First-principles data

## Ru (0001), bare, reaction [C5H14NSi]* + Cu(hfac)2 → hfac* + [C5H14NSi]Cu(hfac)* (Cu(hfac)2 = bis(hexafluoroacetylacetonato)copper) at a full inhibitor layer of (dimethylamino)trimethylsilane (bound by SiMe3(NMe2) → SiC5H14N* + ½ H2; 1.9 per nm²), 1.57 nm² supercell, gas pressure 10 Pa
transition-state theory on optB88-vdW//r2SCAN+rVV10 results
remark: not checked against measurements; from a constrained structure, not a true saddle; the adsorbed precursor is ionized, so this holds only at about one per cell; with estimated vibrations
log10(k/s⁻¹) from the adsorbed state at 250 °C: 4.2

## OH-terminated amorphous HfO₂ (6.7 groups/nm²) bearing Ru(dmbd)(CO)₂* formed from Ru(dmbd)(CO)₃ by CO elimination, reaction Ru(dmbd)(CO)2* + H2 → Ru(dmbd)(CO)(H2)* + CO, 1.19 nm² supercell, gas pressure 10 Pa
transition-state theory on ωB97M-V//r2SCAN+rVV10 results
remark: not checked against measurements; one patch of a glass that a learned potential made; the ligand could probably leave far faster unaided; the precursor's own reaction is doubtful; with estimated vibrations
log10(k/s⁻¹) from the adsorbed state at 250 °C: -2.4

## W (110), bare, reaction [C4H9S]* + Ru(tmm)(CO)3 → [C4H9S]Ru(tmm)(CO)2* + CO (Ru(tmm)(CO)3 = tricarbonyl(trimethylenemethane)ruthenium) at a full inhibitor layer of butanethiol (bound by BuSH → C4H9S* + ½ H2; 6.1 per nm²), less one molecule per cell,, 1.48 nm² supercell, gas pressure 10 Pa
transition-state theory on optB88-vdW//r2SCAN+rVV10 results
remark: not checked against measurements; from a constrained structure, not a true saddle; the reference layer relaxed to a lower form; the top may be a constrained point on the way into the layer; with estimated vibrations
log10(k/s⁻¹) from the adsorbed state at 250 °C: -11.0

## Cu (111), bare, reaction AlEt3 → C6H14Al* + H* (by C-H scission; AlEt3 = triethylaluminium) at a full inhibitor layer of butanethiol (bound by BuSH → C4H9S* + ½ H2; 6.1 per nm²), 1.48 nm² supercell, gas pressure 10 Pa
transition-state theory on rev-vdW-DF2//r2SCAN+rVV10 results
remark: not checked against measurements; a surface atom is drawn up, over an unknown barrier; from a constrained structure, not a true saddle; with estimated vibrations
log10(k/s⁻¹) from the adsorbed state at 250 °C: -15.1

## (2×1)-O/Mo(110) with 1/2 ML of O at 3-fold sites, reaction Ru(EtCp)2 → C14H17Ru* + H* (by C-H scission, with the H going to the surface's O; Ru(EtCp)2 = bis(ethylcyclopentadienyl)ruthenium), 1.12 nm² supercell, gas pressure 10 Pa
transition-state theory on optB88-vdW//r2SCAN+rVV10 results
remark: r2SCAN+rVV10 missed its lab check on sticking probabilities; crowded by its periodic images; with estimated vibrations
log10(k/s⁻¹) from the adsorbed state at 250 °C: 8.0

## methylated a-SiO₂ representing SiOCH, with surface densities of 2.8 nm⁻² for Si-CH₃ and 1.4 nm⁻² for OH, reaction [C4H9O3P]H* + Ru(EtCp)(dmpd) → [C4H9O3P]Ru(EtCp)* + Hdmpd (Ru(EtCp)(dmpd) = (2,4-dimethylpentadienyl)(ethylcyclopentadienyl)ruthenium) at a full inhibitor layer of butylphosphonic acid (bound by BuPO3H2 + OH* → PC4H10O3* + H2O; 0.7 per nm²), 1.45 nm² supercell, gas pressure 10 Pa
transition-state theory on HSE06-D3(BJ)//r2SCAN+rVV10 results
remark: not checked against measurements; from a constrained structure, not a true saddle; one patch of a glass that a learned potential made; the slab may have a lower form; the top may be a constrained point on the way into the layer; with estimated vibrations
log10(k/s⁻¹) from the adsorbed state at 250 °C: -2.7
common logarithm of the rate coefficient for the reverse process (per second) at 250 °C: 4.5
log10 of the reactive sticking coefficient at 250 °C: -13.4

## pristine TiN(100), reaction Ru(cymene)(chd) → Ru(chd)* + cymene* (Ru(cymene)(chd) = (1,3-cyclohexadiene)(p-cymene)ruthenium) at a full inhibitor layer of bis(dimethylamino)dimethylsilane (bound by SiMe2(NMe2)2 → SiC4H12N* + C2H6N*; 1.1 per nm²), 1.78 nm² supercell, gas pressure 10 Pa
transition-state theory on rev-vdW-DF2//r2SCAN+rVV10 results
remark: not checked against measurements; from a constrained structure, not a true saddle; its electronic state is in doubt; with estimated vibrations
log10(k/s⁻¹) from the adsorbed state at 250 °C: -37.6